gas-phase ion-pair formation e⁻ + SiCl2(thf) → SiCl2⁻ + THF⁺ + e⁻, thf: tetrahydrofuran
functional: r2SCAN-D4//ωB97X-D3(BJ)
remark: not checked against measurements
Eth (thermochemical, 0 K): 8.39 eV

YMgCu₄ [No. 216]
functional: r2SCAN+SOC
remark: not checked against measurements
square of the Drude plasma energy, (ħω_p)²: 21.9 eV²

a-SiO₂ (4.1 OH/nm²), C atom (in C2H4O; bonded to 3 H and C) of reacted MeCHO (inserted into a surface Si-O bond), θ = 0.69 nm⁻²
functional: HSE06 ΔSCF on r2SCAN+rVV10 geometries
remark: its lab check passed, but had no case like this; one small patch, and a learned potential made the glass; the surface is metastable, as it has a lower form; other products may be lower
C 1s BE (vs. E_vac of the adsorbate-free surface, one-point calibration to experiment): 290.49 eV

product complex for the gas-phase ligand-exchange reaction MoO₂Cl₂ + AlI₃ → MoO₂ClI + AlClI₂, singlet state
functional: ωB97X-D3(BJ)
Mo–Cl distance (bond broken in the reaction): 2.85 Å
Mo-Cl MBO (bond broken on reaction): 0.39
Al–I distance (bond broken in the reaction): 4.24 Å
Al-I MBO (bond broken on reaction): 0.00
r(Mo–I) for the bond made in the reaction: 2.54 Å
molybdenum-iodine bond order from Mayer analysis for the bond that the reaction forms: 1.32

isomerization of the cyclic adsorbate cyclo[CCCH(O)CHCHCH]* to ring-opened CHCHCHCCCHO* on Ir(211)
functional: r2SCAN+rVV10//rev-vdW-DF2
remark: not checked against measurements
surface reaction energy ΔE, each adsorbate in its own cell: -0.30 eV

short-circuited Ru(0001)/Pca2_1-Hf₀.₅Zr₀.₅O₂(111)/Ru(0001) heterostructure, 6 cation planes thick, ordered alloy, hcp Ru strained to fit the film, abrupt single-domain model, polarization counted from cubic fluorite, with W in place of all the outermost cations and 1 O added for each outermost cation at its top interface
functional: PBEsol with a finer k-mesh on r2SCAN+rVV10 geometries
remark: not checked against measurements
ΔE (Pup state minus P_down state): -0.34 J m-2

In-Ga-Zn oxide (amorphous, 3:1:2 metal atomic ratio), O atom (bonded to 4 In; 3.14 Å from the defect) at an O vacancy holding one H (charge +1; as H on metal; the missing O was bonded to 3 In and 1 Zn; nearest metals Zn at 2.0 Å, In at 2.2 Å, In at 2.5 Å, In at 2.5 Å and In at 3.6 Å)
functional: r2SCAN
remark: not checked against measurements; a learned potential made the glass; without the cell's charged background, about 0.2 eV higher per unit of positive charge; with the core hole its sign may differ
initial-state contribution to the O 1s binding energy shift from the average over O atoms in the defect-free film: -0.13 eV
O 1s BE shift (initial state only, same atom, defective minus pristine): 0.13 eV

Si(100)-(2×1), with one Cl on each dimer atom, then modified (Cl replaced by F: 5.1 per nm²), recoil ejection of SiF from the surface, kick along the outward normal to the group SiF as a whole, which has 3 Si-Si bonds to the surface and whose Si lies 1.93 Å below the highest atom, 1.18 nm² cell at 0 K, one trajectory after a recoil of 8.482 eV
functional: r2SCAN molecular dynamics
vertical displacement of SiF at 9 fs: 0.52 Å
vertical displacement of SiF at 18.85 fs: 1.02 Å
vertical displacement of SiF at 30.7 fs: 1.51 Å
vertical displacement of SiF at 45.44 fs: 2.02 Å
vertical displacement of SiF at 61.2 fs: 2.51 Å
vertical displacement of SiF at 80.99 fs: 3.04 Å